First-principles data

[r2SCAN meta-GGA] Sc₃WN (Pm-3m): formation energy = -0.5 eV/atom
[r2SCAN+U] Mg₃NiO₄ (Pm-3m): formation energy = -2.6 eV/atom
[r2SCAN meta-GGA] Dy2Fe2Te (P63/mmc): formation energy = -0.5 eV/atom
[r2SCAN meta-GGA] YSc2Al9H8 (Cm), no spin: formation energy = -0.2 eV/atom